{"compound": "LaHO2", "space_group": "P21/m, No. 11", "system": "-4.5% (001) biaxial strain, out-of-plane dimension fixed", "method": "DFT (PBEsol)", "hole effective mass (harmonic mean over directions) [m₀]": 3.151, "E_strain [meV per atom]": 39.42, "mean biaxial stress (tension positive) [GPa]": -11.43}
{"compound": "ordered W0.25Mo0.75S0.75Se1.25", "space_group": "P3m1, No. 156", "method": "GFN1-xTB (tight binding)", "remark": "doubtful: it relaxed to a cell whose proportions differ from the given one's by over 8%", "hole effective mass (harmonic mean over directions) [m₀]": 0.857}
{"compound": "In3P2As", "space_group": "Imm2, No. 44", "method": "r2SCAN+D3(BJ)", "hole effective mass (harmonic mean over directions) [m₀]": 0.140}
{"compound": "ordered Sn0.2Si0.8C", "space_group": "P3m1, No. 156", "system": "under uniaxial strain of -1% in the [1-100] direction", "method": "optB88-vdW", "hole effective mass (harmonic mean over directions) [m₀]": 0.604}
{"compound": "SnCdO2", "space_group": "P4mm, No. 99", "method": "DFT (r2SCAN)", "hole effective mass (harmonic mean over directions) [m₀]": 0.786}
{"compound": "ordered LuTa0.5Nb0.5O4", "space_group": "C2, No. 5", "method": "DFT (r2SCAN)", "hole effective mass (harmonic mean over directions) [m₀]": 1.799}
{"compound": "Pb2TiSnO6", "space_group": "P4/mmm", "method": "mBJ", "remark": "doubtful", "hole effective mass (harmonic mean over directions) [m₀]": 0.634}
{"compound": "ordered Rb0.5Li0.5TaO3", "space_group": "Pmm2, No. 25", "system": "under uniaxial strain of +1% in the [100] direction", "method": "SCAN", "remark": "doubtful", "hole effective mass (harmonic mean over directions) [m₀]": 1.737}
{"compound": "clinopyroxene magnesium metagermanate", "space_group": "C2/c, No. 15", "system": "under uniaxial strain of +1.5% in the [001] direction", "method": "DFT (PBE)", "hole effective mass (harmonic mean over directions) [m₀]": 2.148, "E_strain [meV per atom]": 1.421, "uniaxial tensile stress (negative in compression) [GPa]": 2.931}
{"compound": "ZnSnO2", "space_group": "P4mm, No. 99", "method": "DFT (r2SCAN)", "remark": "doubtful", "hole effective mass (harmonic mean over directions) [m₀]": 0.870}
{"compound": "LaLuAl2O6", "space_group": "I-42m, No. 121", "system": "(001) biaxial strain, ε = +3%", "method": "mBJ", "remark": "doubtful", "hole effective mass (harmonic mean over directions) [m₀]": 2.748}
{"compound": "MgGe3Zn2O6", "space_group": "P3m1, No. 156", "system": "lattice parameters set to MgSn3Zn2O6 values", "method": "DFT (PBEsol)", "remark": "doubtful", "hole effective mass (harmonic mean over directions) [m₀]": 1.819}
{"compound": "ordered Hf0.5Zr0.5S2", "space_group": "P3m1, No. 156", "method": "LDA+SOC", "hole effective mass (harmonic mean over directions) [m₀]": 0.789}
{"compound": "Zn2GeSiN4", "space_group": "Pc", "system": "-1.5% uniaxial strain along [001]", "method": "DFT-LDA", "hole effective mass (harmonic mean over directions) [m₀]": 1.083}
{"compound": "ZrSi3O8", "space_group": "C2/m, No. 12", "method": "DFT-LDA", "hole effective mass (harmonic mean over directions) [m₀]": 1.575}
{"compound": "MgGaAlSe4", "space_group": "I-4, No. 82", "method": "DFT (r2SCAN)", "hole effective mass (harmonic mean over directions) [m₀]": 0.659}
{"compound": "ScInGa2O6", "space_group": "P3m1, No. 156", "system": "(0001) biaxial strain, ε = +0.5%", "method": "DFT (PBEsol)", "remark": "doubtful", "hole effective mass (harmonic mean over directions) [m₀]": 0.683}
{"compound": "14H-silicon carbide", "space_group": "P3m1, No. 156", "system": "under uniaxial strain of +1.6% in the [1-100] direction", "method": "GFN1-xTB (tight binding)", "hole effective mass (harmonic mean over directions) [m₀]": 0.882, "expt.": "unstrained SiC (α, hexagonal, P63mc): hole mass = 1 m_e"}
{"compound": "cubic barium titanate", "system": "under +5.4% shear between [110] and [001]", "method": "PW91", "remark": "doubtful", "hole effective mass (harmonic mean over directions) [m₀]": 0.578}
{"compound": "ordered CaZr0.5Ti0.5O3", "space_group": "P4/mmm, No. 123", "method": "DFT (PBE)", "remark": "doubtful", "hole effective mass (harmonic mean over directions) [m₀]": 1.455}
{"compound": "Sn2ZrTiO6", "space_group": "P4mm", "method": "mBJ", "hole effective mass (harmonic mean over directions) [m₀]": 0.606}
{"compound": "BaCd2P2", "space_group": "P-3m1, No. 164", "system": "(11-20) biaxial strain, ε = +0.5%", "method": "DFT (PBEsol)", "hole effective mass (harmonic mean over directions) [m₀]": 0.141}
{"compound": "LaLuSc2O6", "space_group": "P-3m1, No. 164", "method": "DFT (PBEsol)", "hole effective mass (harmonic mean over directions) [m₀]": 1.974}
{"compound": "CSnO4", "space_group": "C2", "method": "optB88-vdW", "hole effective mass (harmonic mean over directions) [m₀]": 2.733}
{"compound": "Sn2GeSe6", "system": "sheet, +6% biaxial strain in its plane", "method": "DFT (PBEsol)", "hole effective mass (harmonic mean over directions) [m₀]": 0.392, "E_strain [meV per atom]": 66.58, "mean normal membrane stress (tension positive) [N/m]": 3.846}
{"compound": "Sc5InN6", "space_group": "C2/m, No. 12", "system": "(001) biaxial strain, ε = -1.6%", "method": "DFT (PBE)", "hole effective mass (harmonic mean over directions) [m₀]": 0.518, "E_strain [meV per atom]": 8.056, "mean biaxial stress (tension positive) [GPa]": -6.899}
{"compound": "Ba2TiSnO6", "space_group": "P4/mmm", "system": "-1% uniaxial strain along [001]", "method": "DFT (r2SCAN)", "remark": "doubtful", "hole effective mass (harmonic mean over directions) [m₀]": 1.158}
{"compound": "As3N5", "space_group": "Imm2, No. 44", "method": "DFT (PBEsol)", "hole effective mass (harmonic mean over directions) [m₀]": 1.413}
{"compound": "KAuS", "space_group": "Cmcm, No. 63", "system": "under uniaxial strain of -0.8% in the [001] direction", "method": "DFT (r2SCAN)", "hole effective mass (harmonic mean over directions) [m₀]": 0.910}
{"compound": "strontium selenogallate", "space_group": "Cccm, No. 66", "system": "+2.4% (010) biaxial strain, out-of-plane dimension fixed", "method": "DFT-LDA", "hole effective mass (harmonic mean over directions) [m₀]": 0.671}
{"compound": "SrAlGeH", "space_group": "P3m1, No. 156", "method": "DFT-LDA", "hole effective mass (harmonic mean over directions) [m₀]": 0.454, "Hill-averaged shear modulus G_H [GPa]": 44.58, "Hill-averaged Young's modulus [GPa]": 105.9, "elastic constant C11 [GPa]": 154.1, "elastic constant C12 [GPa]": 42.23}
{"compound": "Cd2SnGeO6", "space_group": "R3", "method": "DFT (PBE)", "remark": "doubtful", "hole effective mass (harmonic mean over directions) [m₀]": 2.054}